First-principles data

GGA-PBEsol run on Cu₅AsSe₆ [C2/m], neutral selenium vacancy (site 1 of 2), relative to the pure elements, supercell of 36 atoms finished: formation energy = 0.98 eV
r²SCAN run on La₃Zn₂Sn₂ [Immm], neutral interstitial oxygen atom, relative to the pure elements, supercell of 35 atoms finished: formation energy = -5.02 eV
r²SCAN run on Mg₂HfO₄ [I4₁/amd], neutral magnesium-on-hafnium antisite, relative to the pure elements, supercell of 28 atoms (remark: doubtful: two programs disagree under PBEsol) finished: formation energy = 8.19 eV
r²SCAN run on CsAuCdSe₂ [C2/m], neutral gold-on-cadmium antisite, relative to the pure elements, supercell of 30 atoms finished: formation energy = 2.26 eV